Simulation summary

compound  space group  functional  E_f [eV/atom]
tetragonal ordered Hf0.5Zr0.5C  P4/mmm, No. 123  GGA-PBEsol  -1.0
monoclinic ordered MoSe1.5Te0.5  Cm, No. 8  rVV10  -0.4